Simulation summary

When an As_Zn center in pyrite-type zinc peroxide (on 1 of 16 sublattice sites) is calculated with r2SCAN+rVV10, the substitution energy E_sub is 4.41 eV. When a Ti_Sc center in Mg2Sc3Pd3 in P63/mcm (on 1 of 12 sublattice sites) is calculated with HSE06, the substitution energy E_sub is 1.00 eV. We ran PBEsol on Au substituting for Ta (site 1 of 3) in Ta5Si3 in Fmmm (1 in 20) and found that its substitution energy E_sub is 2.18 eV. When a Pb_Si center (9-fold site) in ScRh3Si7 in R-3c (on 1 of 28 sublattice sites) is calculated with SevenNet-l3i5 (machine-learned potential), the substitution energy E_sub is 2.17 eV. When a Li_Cu center in copper aluminum telluride (CuAlTe2) in I-42d (on 1 of 8 sublattice sites) is calculated with PBEsol+D3(BJ) (remark: doubtful: it includes the strain energy of another functional's geometry), the substitution energy E_sub is -1.52 eV. When a K_Ba center in Ba2CePtO6 in Fm-3m (on 1 of 6 sublattice sites) is calculated with PBEsol, the substitution energy E_sub is 3.47 eV. When a C_B center in TaMo2B2 in P4/mbm (on 1 of 12 sublattice sites) is calculated with vdW-DF2 (remark: doubtful: it includes the strain energy of another functional's geometry), the substitution energy E_sub is 1.95 eV. When Ru substituting for Ge (6-fold site) in Ge3N4 in I41/amd (1 in 12) is calculated with r2SCAN+rVV10, the substitution energy E_sub is 1.54 eV. When H substituting for O (site 4 of 4) in BaPbZr2O6 in Cm (1 in 18) is calculated with vdW-DF-cx (remark: doubtful: it includes the strain energy of another functional's geometry), the substitution energy E_sub is 5.25 eV. We ran LDA on a Cd_Ti center in Ti3AlC in R-3m (on 1 of 21 sublattice sites) (remark: doubtful: it includes the strain energy of another functional's geometry) and found that its substitution energy E_sub is 2.88 eV. When Ta substituting for Nb in CsNbCl6 in R-3m (1 in 4) is calculated with r2SCAN+rVV10, the substitution energy E_sub is -0.53 eV. When an As_Ge center (site 2 of 3) in IrGe4 in P3121 (on 1 of 24 sublattice sites) is calculated with r2SCAN+SOC (remark: doubtful: it includes the strain energy of another functional's geometry), the substitution energy E_sub is -0.20 eV.